## one In atom on free-standing graphene with a single C vacancy
RPBE on r2SCAN+rVV10 geometries results
remark: not checked against measurements
E_b for penetration through the sheet, from the landing site: 4.60 eV

## one Mg atom on free-standing pristine monolayer 1T-HfS2
r2SCAN+rVV10 results
remark: not checked against measurements; may not be converged
E_b for penetration through the sheet, from the landing site: 4.07 eV

## lone cobalt adatom on suspended monolayer 1H-MoTe₂ with one oxygen dopant replacing an Te atom of the upper face
HSE06+rVV10 on r2SCAN+rVV10 geometries results
remark: not checked against measurements
out-of-plane diffusion barrier across the sheet from the top side, from the landing site: 1.15 eV
E_b(bottom→top) through the sheet, referenced to the landing site: 0.93 eV
permeation barrier across the sheet, referenced to the lowest-energy site: 1.28 eV

## one bismuth atom on an unsupported 1H-phase MoTe₂ monolayer with one tellurium vacancy on the upper side
rev-vdW-DF2 on r2SCAN+rVV10 geometries results
remark: not checked against measurements
out-of-plane diffusion barrier across the sheet from the top side, from the landing site: 5.49 eV
E_b(bottom→top) through the sheet, referenced to the landing site: 2.03 eV